First-principles data

We ran DFT (r2SCAN) on TiWVC3 (space group P3m1) (+1% biaxial strain in the (10-10) plane, other dimensions held) and found that its average nearest-neighbor distance is 2.137 Å, its shortest bond length from W to its first coordination sphere is 2.165 Å and its longest W bond length in the first coordination shell is 2.177 Å.